Simulation summary

* copper (space group Fm-3m, No. 225), lattice vacancy next to the H interstitial: PBEsol (remark: not checked against measurements) formation energy relative to the most stable H site 1.03 eV